- Sr₂LuBiO₆ [C2/m]: r2SCAN B0 135 GPa
- AgCoCu2Al6 [P3m1]: PET-OMat-S (machine-learned potential) B0 106 GPa
- VMn₂Al₅ [I4/mmm]: SevenNet-l3i5 (machine-learned potential) B0 120 GPa
- tungsten carbide (WC) [Fm3̄m]: PET-MAD-S 1.6 (machine-learned potential) B0 337 GPa [experimental value: WC (WC type, P-6m2): bulk modulus 384 GPa]
- Na₂CdSTe [P3m1]: PET-OMat-S (machine-learned potential) B0 25 GPa
- LaFe₂Pb [P6₃/mmc]: PBEsol B0 78 GPa
- Zr₂VSi₂ [P4/mbm]: PET-OMat-S (machine-learned potential) B0 142 GPa
- Zr5W2 [R-3m]: r2SCAN (remark: doubtful: the cells may differ in a second way, such as a distortion that only some of them made, so their differences needn't come from the stated change) B0 115 GPa
- Co₇Cu [Fm3̄m]: MACE-MPA-0 (machine-learned potential) B0 202 GPa
- Ge₂Sn₇C₃ [Cm]: PET-MAD-S 1.6 (machine-learned potential) B0 50 GPa
- BaCaPb [P4/nmm]: N12 B0 23 GPa
- Mo₃Fe [Pm3̄n]: r2SCAN B0 236 GPa
- Ta₄Sb₂AsP [P3̄m1]: SevenNet-0 (machine-learned potential) B0 146 GPa
- MnFeCo₂₀Cu₂ [Amm2]: SevenNet-0 (machine-learned potential) B0 146 GPa
- AgInSb [R3m]: PET-OMAD-S (machine-learned potential) B0 57 GPa
- Nb₄Zn₃ [P6/mmm]: PET-OMAD-S (machine-learned potential) B0 152 GPa
- BeZn₄Se₂Te₃ [R3m]: SevenNet-0 (machine-learned potential) B0 49 GPa
- Ti2SiWC4 [P3m1]: MACE-MPA-0 (machine-learned potential) B0 157 GPa
- C2N2Se3 [Pnma]: SevenNet-l3i5+D3(BJ) (machine-learned potential) B0 13 GPa
- Tl₂PdS₂ [Cmc2₁]: PET-OMat-S (machine-learned potential) B0 28 GPa
- Mg₆GeO₈ [Fm3̄m]: MACE-MPA-0 (machine-learned potential) B0 132 GPa
- NbFeAs [P-62m]: PBEsol (remark: not the ground state) B0 230 GPa
- MgCdS₂ [P4̄m2]: SevenNet-0 (machine-learned potential) B0 54 GPa
- Mg₂NiCd [Fm3̄m], at the lattice parameters of Mg₂NiCu: LDA B0 153 GPa